Computed values

According to r2SCAN, polar orthorhombic (Pca21) Hf0.5Zr0.5O2 with Si on 3.12% of the cation sites and uncompensated vacancies on 1.56% of the O sites (stress-free, one quasi-random Zr16Hf15SiO63 cell, uniform polarization reversal through the tetragonal structure) (remark: the same calculation in r2SCAN+rVV10 missed its lab check; real films switch at far lower fields) has an intrinsic coercive field from the path's steepest slope (forward) of 9.4 MV/cm and an intrinsic coercive field from the path's steepest slope (backward) of 7.6 MV/cm. At the rev-vdW-DF2 level, an adlayer of EtCp on Al/Co-terminated CoAl(110) (0.91 nm² cell) (remark: not checked against measurements) shows a mean formation energy per adsorbate (1.1 per nm², against CH4(g) and H2(g)) of 5.60 eV, a mean formation energy per adsorbate (2.2 per nm², against CH4(g) and H2(g)) of 5.60 eV and a mean formation energy per adsorbate (4.4 per nm², against CH4(g) and H2(g)) of 6.17 eV. At the rev-vdW-DF2 level, the reaction cyclo[C(CHCH2)CHCHCHCH]* + O* → cyclo[C(CHCH)CHCHCHCH]* + OH* on Ir(211) shows a C-H distance in the transition state (breaking bond) of 1.42 Å, a H-O distance in the transition state (forming bond) of 1.22 Å, a magnitude of the transition state's imaginary frequency (rigid slab) of 1457 cm-1, a net Bader charge on the adsorbate in the transition state of -0.88 e and a zero-point correction to the forward barrier of -0.19 eV. At the r2SCAN+rVV10 level, layered hexagonal phase of AlN containing magnesium at 16.7% and titanium at 16.7% of the cation sites, constrained to stay flat (fully relaxed, single Al32Mg8Ti8N48 SQS) (remark: not checked against measurements) shows an energy relative to the wurtzite phase of 72.9 meV per formula unit. According to r2SCAN, an O atom (bonded to 1 In and 3 Zn; 3.52 Å from the defect) at an O vacancy holding two H (charge +2; as one H on metal and a hydroxyl; the missing O was bonded to 3 In and 1 Zn; nearest metals Zn at 1.8 Å, In at 2.1 Å, In at 2.4 Å, In at 2.4 Å and Ga at 3.8 Å) in a-In–Ga–Zn–O with cation ratio In:Ga:Zn = 2:1:1 (remark: not checked against measurements; a learned potential made the glass; without the cell's charged background, about 0.2 eV higher per unit of positive charge; with the core hole its sign may differ) has an initial-state O 1s binding-energy shift (relative to its element's mean in the defect-free film) of 0.06 eV and an initial-state O 1s binding-energy shift (relative to the same atom without the defect) of 0.06 eV. According to r2SCAN+rVV10, the etch step F(g) → F (on its neighbour Si), with the surface's Si-Si parted (the first reaction of F• near the Si-Si back bond of (*Si)2SiCl2; once the site has reacted with 1 Cl2) on Si(111) whose top-layer Si atoms each carry one Cl (simulation cell with a 1.15 nm² cross-section parallel to the surface) (remark: this method missed its lab check on barriers; a barrierless path may exist; an adsorbed atom starts beneath the surface; another bond may react more easily; includes the strain of a crowded layer; its electronic state is in doubt; semilocal DFT tends to lower or remove radicals' barriers; the etchant has already bound at the start; the saddle may be that of another motion) has an activation barrier (from the start of the path) of 0.50 eV and a transition-state energy (relative to the separated reactants) of -2.42 eV. At the r2SCAN+rVV10//rev-vdW-DF2 level, CH3CCH adsorbed on the Rh(211) surface (remark: the same calculation in rev-vdW-DF2 missed its lab check; the slab's lower magnetic state isn't used) shows an adsorption energy (negative if bound) of -3.47 eV and a formation energy (against CH4(g) and H2(g)) of 1.84 eV. At the r2SCAN-D4/SMD//B3LYP-D4 with no outer waters level, the aqueous conversion of [NbO(O2)(OH)3(H2O)]²⁻ (distorted pentagonal bipyramidal, singlet, ligand bound by 2 O) to [Nb(O2)(OH)5]²⁻ (pentagonal bipyramidal, singlet, ligand bound by 2 O) (balanced by liquid water; ligand, in any protonation state: peroxide) (remark: not checked against measurements) shows a standard Gibbs energy change at 25 °C of -0.3 kJ/mol. According to ωB97M-V//ωB97X-D3(BJ), the gas-phase dissociation HNsBu2⁺ → CH3CHNHCH(CH3)CH2CH3 + C2H5⁺ (parent molecule: di-sec-butylamine) (remark: not checked against measurements) has a dissociation energy at 0 K of 3.71 eV. According to DD-PBE0 on HSE06 geometries, a substitutional boron impurity at the silicon site (B_Si) in hafnon (HfSiO4) (charge 0, spin 1/2, about Cs symmetry, nucleus: Hf with 8 O at 2.06 to 2.30 Å, 2.3 Å from the atom with the most spin) (remark: the isotropic part lacks core polarization) has an isotropic ¹⁷⁷Hf hyperfine coupling a of -11.3 MHz and an axial ¹⁷⁷Hf hyperfine coupling b (A∥ = a + 2b) of -0.74 MHz. At the LAK on r2SCAN geometries level, an H atom (neighbours Zn at 1.63 Å (which has 3 O), In at 1.83 Å (4 O); nearest O at 2.63 and 2.63 Å) at interstitial H (charge -1; as H on metal; nearest metals Zn at 1.6 Å, In at 1.8 Å, In at 3.4 Å, In at 3.4 Å and Zn at 3.4 Å) in a-InGaZnO4 model prepared by cooling at 3 K/ps (remark: such values missed their lab check, which had only other elements; a learned potential made the glass; usually not the lowest form at this charge; includes a lasting rearrangement of the glass) shows a quadrupole coupling C_Q of ²H of 0.081 MHz and a field-gradient asymmetry η of 0.30. At the HSE06 level, Pca2_1 ZrO2:Ca with 3.12% Ca on the cation sublattice and 1.56% compensating plus 3.12% uncompensated V_O on the O sublattice (fully relaxed, single Zr31CaO61 SQS) (remark: not checked against measurements) shows a lattice constant a of 5.267 Å, a lattice constant b of 5.059 Å and a lattice constant c of 5.090 Å. According to r2SCAN, the Cl dopant at the O site of amorphous Ga-Zn-O with cation ratio Ga:Zn = 1:1 (E_F at CBM, vs. ½Cl2 and ½O2, original O-site coordination: 1 Ga (1.79 Å) + 2 Zn (1.90, 1.95 Å)) (remark: a learned potential made the glass; not checked against measurements; one site in one model; the ion has left its site, so it's more like an interstitial near a neutral vacancy) has a formation energy (charge -1) of 1.80 eV. At the ωB97X-D3(BJ) level, the transition state of the gas-phase reaction Hf(CH3)2Cp2 + HOSiH2OSiH2OH → Hf(OSiH2OSiH2OH)(CH3)2Cp + CpH (singlet path; second reactant: a molecular model of a pair of neighbouring silanols; surface modeled: silica) (remark: another of the model's groups binds in the highest saddle, which may lie too low) shows a Hf-C distance (breaking bond) of 3.36 Å, a Hf-C Mayer bond order (breaking bond) of 0.26, a H-O distance (breaking bond) of 1.18 Å, a H-O Mayer bond order (breaking bond) of 0.40, a Hf-O distance (forming bond) of 2.18 Å and a Hf-O Mayer bond order (forming bond) of 0.52. At the r2SCAN level, an O atom (neighbours Ga at 1.87 Å (which has 4 O), Ga at 1.90 Å (4 O), Zn at 2.05 Å (4 O), Zn at 2.19 Å (4 O); H at 2.22 Å; 2.22 Å from the defect) at interstitial H (charge 0; as H on metal; nearest metals Zn at 1.8 Å, Zn at 1.8 Å, Ga at 2.4 Å, Ga at 2.7 Å and Zn at 3.0 Å) in a-In–Ga–Zn–O with cation ratio In:Ga:Zn = 1:3:6 (remark: a learned potential made the glass; the structure isn't a minimum in HSE06; this form is never the stable one in HSE06) shows a net s spin on the atom (in its PAW sphere) of 0.005 electrons and a net p spin on the atom (in its PAW sphere) of 0.064 electrons. At the rev-vdW-DF2 on r2SCAN+rVV10 geometries level, one CO molecule in amorphous SiO2 with one OH group to six Si (modelled as Si36O75H6) (at one cell's lowest site, centred 2.81 Å from the nearest atom of the undisturbed glass, closest contact C to H 2.15 Å) (remark: not checked against measurements; the glass is a bond-switching model) shows a solution energy (from the free gas, negative if bound) of -0.26 eV. At the PBEsol on HSE06 geometries level, a carbon interstitial (C_i) in β-Si3N4 (charge +1, spin 1/2, about C1 symmetry, nucleus: Si with 4 N at 1.70 to 1.74 Å, 2.42 Å from the atom with the most spin) (remark: the isotropic part lacks core polarization) shows an isotropic ²⁹Si hyperfine coupling a of -63.8 MHz and an axial ²⁹Si hyperfine coupling b (A∥ = a + 2b) of -3.49 MHz. According to ωB97M-V//ωB97X-D3(BJ), the gas-phase dissociation AgCp⁻ → Ag + Cp⁻ (remark: not checked against measurements) has a dissociation energy at 0 K of 1.00 eV. At the RPBE level, Ag_4 on clean NiAl(110) (most stable cluster geometry obtained, surface reaction not included) (remark: the same calculation in r2SCAN+rVV10 missed its lab check; a larger cell may hold a lower, longer shape) shows a binding energy per atom against isolated adatoms (positive if bound) of 0.01 eV, an energy to detach one atom as an isolated adatom of -0.04 eV, an energy per atom relative to the bulk metal of 0.04 eV, a binding energy per atom against free atoms (positive if bound) of 1.98 eV and an energy to split into adsorbed clusters of 2 and 2 atoms of -0.03 eV. At the r2SCAN level, a free-standing 0.45 nm thick (112) film of TaAs [I41md] ([11-1] transport at 300 K, 4 atomic planes, top and bottom surfaces differ, upper one terminated by Ta) (remark: not checked against measurements; gapped, so only thermal carriers conduct and the value is very unsure) shows a ballistic conductance per width of 0.0422 G₀/nm, a ballistic conductance per cross-sectional area of 0.0073 ×10¹⁵ S/m², a ratio to the bulk's ballistic conductance per area of 0.296 and a ratio to the bulk's conductivity (at the same constant relaxation time) of 0.165. According to rev-vdW-DF2, *CH3CH(CH2)OH → *CH3C(CH2)OH + *H over Mo(110) has a C-H distance in the transition state (breaking bond) of 1.44 Å, a magnitude of the transition state's imaginary frequency (rigid slab) of 799 cm-1, a net Bader charge on the adsorbate in the transition state of -0.70 e and a zero-point correction to the forward barrier of -0.17 eV. At the r2SCAN+rVV10 level, a superlattice built from repeated rutile TiO2/SiO2 (100) bilayers (1 and 1 cation planes in turn, stress-free, space group Cmmm) (remark: not checked against measurements) shows a computed band gap of 1.48 eV. At the ωB97X-D3(BJ) level, the product complex for the gas-phase ligand-exchange reaction CuCl + AlI3 → CuI + AlClI2 (spin-zero state) shows an entropy at 298 K and 1 bar relative to the separated reactants of -147.3 J/(mol K), a Cu-Al distance (additional bond between the two reactants) of 2.67 Å, a Cu-Al Mayer bond order (additional bond between the two reactants) of 0.16, a Cu-I distance (additional bond between the two reactants) of 2.45 Å, a Cu-I Mayer bond order (additional bond between the two reactants) of 0.76 and a total Hirshfeld charge on the first reactant's atoms of 0.09 e. According to rev-vdW-DF2, Rh_W in free-standing monolayer 2H-WS2 (remark: not checked against measurements) has a formation energy when neutral (from fcc Rh and bcc W) of 3.76 eV. According to B2GP-PLYP-D3(BJ)//ωB97X-D3(BJ), the gas-phase ion-pair formation e⁻ + Zn(SMe)2 → Zn(SMe)⁺ + SMe⁻ + e⁻ (remark: not checked against measurements) has a thermochemical threshold energy at 0 K of 9.27 eV. At the harmonic transition-state theory on optB88-vdW//rev-vdW-DF2 level, the reaction HCl* → Cl* + H* on Si-terminated C54-TiSi2(111) precovered with 7.3 Cl per nm² (1.36 nm² of surface per periodic cell) (remark: the same calculation in rev-vdW-DF2 missed its lab check on clean surfaces' barriers; the surface itself rearranges; the layer rearranges into a lower form than its reference; the layer has a lower arrangement that the search missed; counts from the reactant's rearranged layer; the top may be too high, as its layer is in a higher form than the reactant's; may include a further rebuilding of the surface) shows a log10 of the forward rate constant in s⁻¹ (200 °C) of 8.9, a log10 of the forward rate constant in s⁻¹ (300 °C) of 9.4 and a log10 of the forward rate constant in s⁻¹ (400 °C) of 9.7. According to ωB97M-V//ωB97X-D3(BJ), the gas-phase dissociation VO(OMe) → V(OMe) + O (remark: not checked against measurements; unsure, as CCSD(T) disagrees) has a bond dissociation energy at 0 K of 6.36 eV. At the r2SCAN level, the 60 In atoms in a-In–Ga–Zn–O with cation ratio In:Ga:Zn = 10:1:1 (non-defective cell, melt-quench realization 3) (remark: not checked against measurements; a learned potential made the glass) shows a mean initial-state In 1s binding-energy shift (of the 4 bonded to 4 O, relative to the mean of all) of 0.28 eV, a mean initial-state In 1s binding-energy shift (of the 22 bonded to 5 O, relative to the mean of all) of 0.09 eV, a mean initial-state In 1s binding-energy shift (of the 31 bonded to 6 O, relative to the mean of all) of -0.09 eV and a mean initial-state In 1s binding-energy shift (of the 3 bonded to 7 O, relative to the mean of all) of -0.08 eV. According to B2GP-PLYP-D3(BJ)//ωB97X-D3(BJ), the gas-phase dissociation Rh(MeCp)(C4H6) → Rh(MeCp) + 1,3-C4H6 (ligand: butadiene) (remark: not checked against measurements) has a bond dissociation energy at 0 K of 3.84 eV. At the binary-encounter-Bethe (BEB) theory on Hartree-Fock orbitals with an ωB97M-V threshold level, gaseous SiMeBr (name: bromo(methyl)silicon) (remark: not checked against measurements) shows a peak total electron-impact ionization cross section of 10.6 Å² and an electron energy at the peak of the ionization cross section of 61 eV. According to HSE06, wurtzite GaN alloyed with Mg and Ti at 16.7% and 16.7% of the cation sites, respectively (fully relaxed, single Ga32Mg8Ti8N48 SQS) (remark: not checked against measurements) has a static permittivity perpendicular to c (at fixed strain) of 10.51 and a static permittivity along c (at fixed strain) of 12.21. According to r2SCAN + T-matrix and Boltzmann transport, a substitutional gallium impurity at the indium site (Ga_In) in zinc blende InAs [F-43m] (neutral point defects, number density 1·10²⁰ cm⁻³) (remark: this method missed its lab check; the host's gap nearly or wholly closes in this functional) has a lattice thermal conductivity at 300 K (free paths limited by boundaries to 20 nm) of 3.04 W/(m K), a lattice thermal conductivity at 300 K (free paths limited by boundaries to 100 nm) of 6.54 W/(m K) and a lattice thermal conductivity at 300 K (free paths limited by boundaries to 1000 nm) of 13.2 W/(m K).